DFT results

P adatom on bare TaC(100)
functional: r²SCAN+rVV10
remark: not checked against measurements
E_ads (vs. isolated atom, negative = bound): -4.291 eV

atomic Al on a single HfSe2 sheet (1T polytype, isolated adatom)
functional: PBEsol
remark: the same calculation in r2SCAN+rVV10 missed its lab check on metal adatoms
E_ads (vs. isolated atom, negative = bound): -2.764 eV

single Hf atom adsorbed on the pristine β-Mo2N(001) surface
functional: r²SCAN+rVV10
remark: this method missed its lab check on metal adatoms; the slab's magnetism may be an artefact
E_ads (vs. isolated atom, negative = bound): -5.786 eV

isolated Co(ads) on biaxially strained Al(111) (ε = −1.5%, compressive)
functional: r²SCAN+rVV10
remark: this method missed its lab check on metal adatoms; the adatom is metastable, as it's lower once it enters or rearranges the surface; functionals disagree on its spin
E_ads (vs. isolated atom, negative = bound): -3.148 eV

single Sb atom adsorbed on TiN(111) with a monolayer of NH in the positions the next N layer would occupy
functional: RPBE
remark: not checked against measurements; it has partly or wholly broken a bond of the surface; an idealized termination
E_ads (vs. isolated atom, negative = bound): -0.764 eV

W monomer on Ru(0001) with a quarter of the first-layer atoms replaced by Ge
functional: PBEsol
remark: the same calculation in r2SCAN+rVV10 missed its lab check on metal adatoms; the added element's arrangement is assumed
E_ads (vs. isolated atom, negative = bound): -7.084 eV

lone In ad-atom on Ir(100)
functional: RPBE
remark: the same calculation in r2SCAN+rVV10 missed its lab check on metal adatoms
E_ads (vs. isolated atom, negative = bound): -3.526 eV

Co monomer on Mo(110) with a quarter of the first-layer atoms replaced by Ta
functional: RPBE
remark: the same calculation in r2SCAN+rVV10 missed its lab check on metal adatoms; functionals disagree on its spin; the added element's arrangement is assumed
E_ads (vs. isolated atom, negative = bound): -3.997 eV

a single Si adatom on Rh(111)
functional: r²SCAN+rVV10
remark: not checked against measurements; the slab's magnetism may be an artefact
E_ads (vs. isolated atom, negative = bound): -6.084 eV

lone Ni ad-atom on Cu(110)
functional: RPBE
remark: the same calculation in r2SCAN+rVV10 missed its lab check on metal adatoms
E_ads (vs. isolated atom, negative = bound): -3.278 eV

lone F ad-atom on Zr(0001)
functional: RPBE
remark: not checked against measurements; the program warned about an electronic state; the slab's magnetism may be an artefact
E_ads (vs. isolated atom, negative = bound): -6.136 eV

a single Ga adatom on Si(100)-(2×1), with one Cl on each dimer atom
functional: PBEsol
remark: the same calculation in r2SCAN+rVV10 missed its lab check on metal adatoms
E_ads (vs. isolated atom, negative = bound): -2.164 eV

lone N ad-atom on Ni(100)
functional: RPBE
remark: not checked against measurements
E_ads (vs. isolated atom, negative = bound): -5.639 eV

lone N ad-atom on Re(0001)
functional: RPBE
remark: not checked against measurements
E_ads (vs. isolated atom, negative = bound): -6.247 eV

lone Ge ad-atom on Pd(111)
functional: r²SCAN+rVV10
remark: not checked against measurements; the slab's magnetism may be an artefact
E_ads (vs. isolated atom, negative = bound): -5.512 eV

isolated W adatom on Ag(111) under 3% biaxial tensile strain
functional: r²SCAN+rVV10
remark: this method missed its lab check on metal adatoms
E_ads (vs. isolated atom, negative = bound): -2.395 eV

a single Sn adatom on Ti(0001)
functional: PBEsol
remark: the same calculation in r2SCAN+rVV10 missed its lab check on metal adatoms; the program warned about an electronic state
E_ads (vs. isolated atom, negative = bound): -4.555 eV

a single Co adatom on θ-TaN(0001), with a full layer of NH in the places of the next N
functional: rev-vdW-DF2
remark: the same calculation in r2SCAN+rVV10 missed its lab check on metal adatoms; an idealized termination
E_ads (vs. isolated atom, negative = bound): -2.914 eV

Au₁ on hydroxylated α-Al2O3(0001) (15.3 bridging OH nm⁻²)
functional: PBEsol
remark: the same calculation in r2SCAN+rVV10 missed its lab check on metal adatoms
E_ads (vs. isolated atom, negative = bound): -0.849 eV
adsorption energy from the free atom, in one structure with a surface group's bond to H opened: -0.152 eV

B adatom on bare GaN(10-10)
functional: HSE06+D3(BJ)//r²SCAN+rVV10
remark: not checked against measurements; the adatom is metastable, as it's lower once it enters or rearranges the surface
E_ads (vs. isolated atom, negative = bound): -4.846 eV